DFT results

Zr₅Ru₄Pt (P4/mmm) was studied in r²SCAN (remark: metallic, and in good metals electrons carry most of the heat), where its bulk over shear modulus equals 3.32, its longitudinal sound speed equals 5.14 km/s, its transverse sound speed equals 2.38 km/s, its mean sound speed equals 2.68 km/s, its Debye temperature equals 307 K and its minimum lattice thermal conductivity equals 0.81 W/(m K). C₂H₈N₄O₆Zn (P-1) was studied in HSE06, where its calculated band gap equals 5.86 eV.